Computed values

Calculations on AuCuIn2Te4 (I-4) with r2SCAN+D4+SOC yield a ΔE_f of -0.3 eV atom⁻¹.

Calculations on NdRh₂Ge₂(100) surface (No. 139) (4.1 Å thick) with PBEsol+SOC yield a WF of 4.2 eV.

With PBEsol, we obtain for Cd₂Hg₂ZnS₅(100) surface (No. 119) (6.1 Å thick) an electron affinity of 4.4 eV.

With r2SCAN, we obtain for Ga substituting for Ge (site 3 of 3) in LiCo6Ge6 (P-31m) (1 in 18) an a-axis length of 5.006 Å, a c-axis length of 7.561 Å, an average of the 8 shortest interatomic distances from the doping site of 2.592 Å and a ΔV_atom/V_atom of 0.061 %.

Calculations on Fe substituting for Mn in ScHfMn4 (F-43m) (1 in 16) with PBEsol yield an a-axis length of 6.862 Å, an average of the 6 shortest interatomic distances from the doping site of 2.439 Å and a ΔV_atom/V_atom of 0.031 %.

With HSE06, we obtain for Snᵢ (q = 0) in Pb₂SnS₂Se (No. 1) (supercell size: 36 atoms) a maximum host-atom displacement of 0.871 Å.

Calculations on V_Zn (q = 0) in MgPd₂Zn (No. 139) (pure-element reservoirs, 32-atom supercell) with r2SCAN yield an E_f of 1.9 eV.

Calculations on Ti_Y in AlB2-type YB₂ (No. 191) (1-in-8 replacement) with LDA (VWN) yield a density of states within about 0.4 eV of the Fermi energy of 0.344 states/eV per atom.